Simulation summary

YCu₄Ga (Cmmm), point defect In_Ga, 1-in-6 replacement; DFT (PBEsol); substitution energy 0.72 eV
LaH₆P₃O₁₂ (P3), point defect As_P, 1-in-9 replacement; HSE06 hybrid DFT (remark: doubtful); substitution energy 3.99 eV
ZnSn2 (Fm-3m), Hg substituting for Zn, 1 in 8; HSE06 hybrid DFT; substitution energy 0.21 eV
In₂Ga₅Sb₇ (I4̄m2), point defect Cd_Ga (site 1 of 3), 1-in-10 replacement; r2SCAN+rVV10; substitution energy 0.64 eV
Hf₃TiS₅Se₃ (Cm), point defect Br_Se (next to 2 Hf and 1 Ti), 1-in-9 replacement; HSE06+D3(BJ) (remark: doubtful: it includes the strain energy of another functional's geometry); substitution energy -0.29 eV
ZrIrRhIn (I4̄m2), point defect Co_Ir, 1-in-8 replacement; r2SCAN meta-GGA; substitution energy 1.36 eV
LaPdAl₁₁ (C2/m), point defect Co_Pd, 1-in-4 replacement; HSE06 hybrid DFT (remark: doubtful: it includes the strain energy of another functional's geometry); substitution energy 1.43 eV
ZrInSeS (R3m), point defect Nb_Zr, 1-in-7 replacement; DFT (PBEsol); substitution energy 1.48 eV